Computed values

At the r²SCAN ΔSCF level, gallium-site beryllium neighboring a gallium-on-arsenic antisite defect in zinc-blende gallium monoarsenide (charge -1, atom: Be with 3 As at 2.21 Å, part of the defect) (remark: such values missed their lab check, which had only other elements; one k-point can split like atoms by about 0.3 eV) shows a Be 1s core-level shift with respect to Be_Ga in the -1 charge state of 0.49 eV.

According to PBEsol ΔSCF on r²SCAN geometries, Be on C's site in 4H-SiC (space group P63mc) (4H polytype, charge +4, on the C site with 4 Si at 1.89 Å, atom: Be with 3 C at 1.83 Å and 6 Si at 2.31 to 2.39 Å, part of the defect) (remark: such values missed their lab check, which had only other elements) has a Be 1s core-level shift with respect to Be_Si in the -2 charge state of 4.75 eV.

According to PBEsol ΔSCF on r²SCAN geometries, beryllium-site boron neighboring oxygen-site fluorine in wurtzite beryllium monoxide (space group P63mc, hexagonal) (charge -2, atom: Be with 2 O at 1.65 to 1.67 Å, 1 F at 1.73 Å and 1 B at 1.90 Å, 1.7 Å from the defect) (remark: such values missed their lab check, which had only other elements) has a Be 1s XPS chemical shift relative to the defect-free host of -1.95 eV.

At the HSE06 ΔSCF on r²SCAN geometries level, substitutional arsenic neighboring substitutional beryllium in cubic diamond (carbon) (charge -1, atom: Be with 3 C at 1.61 Å and 1 As at 1.81 Å, part of the defect) (remark: such values missed their lab check, which had only other elements; one k-point can split like atoms by about 0.3 eV) shows a Be 1s core-level shift with respect to Be_C in the -2 charge state of 1.64 eV.

According to PBEsol ΔSCF on r²SCAN geometries, gallium-site beryllium neighboring oxygen-site carbon in β-gallia (space group C2/m, monoclinic) (charge +1, on the O site with 3 Ga at 1.84 to 1.94 Å and the Ga site with 4 O at 1.84 to 1.87 Å, atom: Be with 2 O at 1.52 to 1.55 Å and 1 C at 1.68 Å, part of the defect) (remark: such values missed their lab check, which had only other elements) has a Be 1s core-level shift with respect to Be_Ga in the -1 charge state of -0.08 eV.